MnCoGa intermetallic [I4mm], (100) surface plane, film 4.4 angstroms in thickness by HSE06 (remark: doubtful) → electron work function 3.7 eV